First-principles data

GaAs, Sn at the Ga position (SnGa), in the q = +1 charge state / r2SCAN (remark: such values missed their lab check; one k-point can split like atoms by about 0.3 eV) / As 3d core-electron binding energy shift ΔCEBE referenced to defect-free bulk (initial-state model, mean of 4 atoms at a distance of 2.6 Å from the defect centre): 0.51 eV
CuAu-I ordered In0.5Ga0.5As (space group P-4m2, no. 115), C–C defect pair (CAs–CAs), q = +2, mostly random alloy modeled by alternating In/Ga (001) layers / r2SCAN (remark: such values missed their lab check; one k-point can split like atoms by about 0.3 eV) / As 3d binding energy shift relative to defect-free bulk in the initial-state approximation (single atom 5.1 Å from the defect centre): 0.23 eV / As 3d binding energy shift relative to defect-free bulk in the initial-state approximation (single atom 5.4 Å from the defect centre): 0.28 eV